Calculations on the gas-phase reaction La(EtCp)3 → La(EtCp)2 + EtCp with PBE0-D3(BJ) yield a min. d(La-C) to the dissociating ligand, reactant structure of 2.813 Å, a longest La-C(leaving ligand) distance in the reactant geometry of 2.836 Å, a total Mayer-Wiberg bond order to the leaving ligand of 1.04, a Σq_Bader over the atoms of the leaving ligand, reactant state of -0.62 e and an electronic dissociation energy to frozen fragments of 464 kJ/mol.
With PBE0-D3(BJ), we obtain for the gas-phase reaction La(iPrCp)3 → La(iPrCp)2 + iPrCp a min. d(La-C) to the dissociating ligand, reactant structure of 2.791 Å, a longest La-C(leaving ligand) distance in the reactant geometry of 2.870 Å, a total Mayer-Wiberg bond order to the leaving ligand of 1.04, a Σq_Bader over the atoms of the leaving ligand, reactant state of -0.62 e and an electronic dissociation energy to frozen fragments of 465 kJ/mol.